Calculated properties

[at 0 K, r2SCAN] AgSiAsTe (Pca21): largest linear electro-optic coefficient at constant strain = 3.82 pm/V, maximum n³r (clamped) = 155.1 pm/V, maximum clamped electro-optic figure of merit n³r/ε (ε along the field) = 11.19 pm/V
[GGA-PBEsol] Pd2AuIn (I4/mmm): minimum eigenvalue of the electron-phonon resistivity tensor ρe-ph at 300 K = 3.64 micro-ohm cm, ratio of the largest to the smallest principal resistivity = 1.81, phonon-limited electrical resistivity at 77 K from the Ziman formula = 1.03 micro-ohm cm, temperature coefficient of the phonon-limited resistivity at 300 K = 0.347 % per K, Drude transport lifetime τtr at T = 300 K = 23.4 fs, ħω_p (PBEsol) = 6.35 eV